Simulation summary

| Crystal | Case | Method | Remark | Result |
|---|---|---|---|---|
| amorphous-phase InGaZnO4 | O atom (bonded to 1 Ga and 2 Zn at 1.84 to 1.97 Å), no defects, quench #3 | r2SCAN | such values missed their lab check; a learned potential made the glass | quadrupole coupling C_Q of ¹⁷O 5.16 MHz; field-gradient asymmetry η 0.26 |
| amorphous Ga-Zn mixed oxide with a molar Ga-to-Zn ratio of 5:1 | O atom (bonded to 2 Ga and 1 Zn; 2.77 Å from the defect) at an O vacancy holding one H (charge -1; as H on metal; the missing O was bonded to 3 Ga; nearest metals Ga at 1.3 Å, Ga at 2.0 Å, Ga at 2.4 Å, Ga at 3.0 Å and Ga at 3.5 Å) | r2SCAN | not checked against measurements; a learned potential made the glass; metals trap two of the electrons, and in HSE06 such forms are almost never as stable as charge +1; without the cell's charged background, about 0.2 eV higher per unit of positive charge; with the core hole its sign may differ | initial-state O 1s binding-energy shift (relative to its element's mean in the defect-free film) -0.41 eV; initial-state O 1s binding-energy shift (relative to the same atom without the defect) -0.31 eV |